{"compound": "MnTe", "space_group": "P63/mmc", "method": "PBEsol", "unit-cell edge length a [Å]": 3.972, "D_calc [g cm⁻³]": 7.167, "average nearest-neighbor distance [Å]": 2.767, "d_min(Te–first shell) [Å]": 2.767, "d_max from Te to its first coordination shell [Å]": 2.767, "experiment": "a = 4.12, c = 6.69 Å (NiAs type); MnTe (hexagonal, P63/mmc): density 6 g/cm³ (298 K)"}
{"compound": "Mo₂W₂Se₇Te", "space_group": "P3m1, No. 156", "system": "+2% biaxial strain parallel to (0001)", "method": "PBE+D3(BJ)", "unit-cell edge length a [Å]": 3.371, "c-axis length [Å]": 25.57, "D_calc [g cm⁻³]": 8.180, "average nearest-neighbor distance [Å]": 2.562, "d_min(W–first shell) [Å]": 2.553, "d_max from W to its first coordination shell [Å]": 2.554}
{"compound": "MoNb₂N₃", "space_group": "P6̄m2, No. 187", "system": "uniaxial strain ε = +1.5% along [11̄00]", "method": "r2SCAN", "unit-cell edge length a [Å]": 2.981, "c-axis length [Å]": 16.60, "D_calc [g cm⁻³]": 8.504, "average nearest-neighbor distance [Å]": 2.182, "d_min(Nb–first shell) [Å]": 2.199, "d_max from Nb to its first coordination shell [Å]": 2.233}
{"compound": "Cr₂AgNa₃O₆", "space_group": "P6₃22, No. 182", "method": "PBE+U", "unit-cell edge length a [Å]": 5.489, "c-axis length [Å]": 12.64}